First-principles data

## W₃SO₁₂ in Pmmm
PBEsol results
density of states within about 0.4 eV of the Fermi energy: 0.213 states/eV per atom

## PbGe₁₅ in P3m1
r2SCAN results
density of states within about 0.4 eV of the Fermi energy: 0.076 states/eV per atom

## TaSn₃Se₈ in P2/m, +1% (010) biaxial strain, out-of-plane dimension fixed
LDA results
density of states within about 0.4 eV of the Fermi energy: 0.238 states/eV per atom

## PtPd₇Si₄ in Pmm2
PBEsol results
density of states within about 0.4 eV of the Fermi energy: 0.408 states/eV per atom

## WHf₂ReS₅Se₃ in Pm
r2SCAN results
density of states within about 0.4 eV of the Fermi energy: 0.345 states/eV per atom

## Hf₂NbVO₈ in Cmm2, under uniaxial strain of -2% in the [100] direction
PBEsol results
remark: doubtful
density of states within about 0.4 eV of the Fermi energy: 0.312 states/eV per atom
spin polarization P close to the Fermi level: 95.02 %

## W₂SeO₉ in P4/mmm, at p = 3 GPa
PBE results
remark: doubtful
density of states within about 0.4 eV of the Fermi energy: 0.295 states/eV per atom

## Au4In7Sb in R3m
rSCAN results
density of states within about 0.4 eV of the Fermi energy: 0.339 states/eV per atom

## TaSSe in P3̄m1, P3̄m1-ordered, unlike-pair fraction 10%
RPBE results
remark: doubtful
density of states within about 0.4 eV of the Fermi energy: 0.631 states/eV per atom

## Pt₃NiGe₂Si₂ in Pm
revPBE results
density of states within about 0.4 eV of the Fermi energy: 0.310 states/eV per atom

## MgCo₆Si₆ in P6/mmm, in the MgCo₆Ge₆ lattice
r2SCAN results
density of states within about 0.4 eV of the Fermi energy: 0.512 states/eV per atom

## Pt₆Si₅ in P2₁/m, under uniaxial strain of -1% in the [010] direction
PBEsol results
density of states within about 0.4 eV of the Fermi energy: 0.163 states/eV per atom
elastic strain energy: 0.604 meV per atom
uniaxial tensile stress (negative in compression): -1.383 GPa

## TiWS₃Se in P3m1
rev-vdW-DF2 results
density of states within about 0.4 eV of the Fermi energy: 0.297 states/eV per atom

## TiTaNb2Ir8 in R3m
r2SCAN+rVV10 results
density of states within about 0.4 eV of the Fermi energy: 0.971 states/eV per atom

## Pd₄Se₃S₅ in R3, (0001)-plane biaxial strain: -1.6%
MS2 results
density of states within about 0.4 eV of the Fermi energy: 0.582 states/eV per atom

## In₃Ag₅O₄ in C2/m
PBEsol results
density of states within about 0.4 eV of the Fermi energy: 0.229 states/eV per atom

## Mo₄Se₃Te₅ in Pm, at p = 2 GPa
rev-vdW-DF2 results
remark: doubtful: the average over energy may be far from the value at the Fermi level itself, and can even change the other way
density of states within about 0.4 eV of the Fermi energy: 0.347 states/eV per atom

## AuCu₅Sn₄Bi₂ in Cm, -2.25% (001) biaxial strain, out-of-plane dimension fixed
r2SCAN results
density of states within about 0.4 eV of the Fermi energy: 0.353 states/eV per atom
average in-plane normal stress (+ tensile, − compressive): -4.999 GPa

## Mg₁₀AlAs in Amm2, uniaxial ε_[010] = +2.4%, ε⊥ = 0
PBEsol results
density of states within about 0.4 eV of the Fermi energy: 0.396 states/eV per atom
uniaxial tensile stress (negative in compression): 1.609 GPa

## Ta₄WTiC₆ in C2/m, +2.4% (100) biaxial strain, out-of-plane dimension fixed
r2SCAN results
density of states within about 0.4 eV of the Fermi energy: 0.329 states/eV per atom
elastic strain energy: 28.77 meV per atom
average in-plane normal stress (+ tensile, − compressive): 16.97 GPa

## WMo3N4 in P63mc
LDA results
density of states within about 0.4 eV of the Fermi energy: 0.395 states/eV per atom

## Hf₂NbTiO₈ in P4̄m2, in the Hf₂GeTiO₈ lattice
PBE results
remark: doubtful
density of states within about 0.4 eV of the Fermi energy: 0.309 states/eV per atom
spin polarization P close to the Fermi level: 34.65 %

## GaVC2 in P3m1
PBE results
remark: doubtful: the average over energy may be far from the value at the Fermi level itself, and can even change the other way
density of states within about 0.4 eV of the Fermi energy: 0.355 states/eV per atom

## Sn2Si4C5Ge in P3m1
rev-vdW-DF2 results
density of states within about 0.4 eV of the Fermi energy: 0.155 states/eV per atom